With r²SCAN, we obtain for monoclinic Ba2Au6ZnBi (C2/m) a theoretical E_gap of 0.00 eV.
With HSE, we obtain for Ca2GeS4 (Pnma) a theoretical E_gap of 3.71 eV.
Calculations on Rb2KHfOF5 (I4mm) with HSE yield a theoretical E_gap of 6.03 eV.
With HSE, we obtain for Cs2ThSnTe4 (P2/m) a theoretical E_gap of 1.34 eV.
With HSE, we obtain for triclinic C15H9BF2O3 (P-1) a theoretical E_gap of 2.57 eV.
With r²SCAN, we obtain for SrAgVO4 (P21/m) a theoretical E_gap of 2.90 eV.
Calculations on orthorhombic MgHg2Te3 (Cmc21) with GW (G₀W₀@r2SCAN) yield a theoretical E_gap of 1.28 eV.
With HSE, we obtain for tetragonal BaPdSn2Ge (I4mm) a theoretical E_gap of 0.00 eV.
With HSE, we obtain for Li2CeMgSe4 (P2/m) a theoretical E_gap of 1.67 eV.
With HSE, we obtain for monoclinic Rb3K2AgF6 (C2/m) a theoretical E_gap of 5.11 eV.
Experiment gives Cu2GeSe3 (diamond type) a band gap of 0.8 eV. Calculations on orthorhombic Cu2GeSe3 (Cmc21) with HSE yield a theoretical E_gap of 0.77 eV.
With r²SCAN, we obtain for triclinic Bi2CuVO7 (P-1) a theoretical E_gap of 0.14 eV.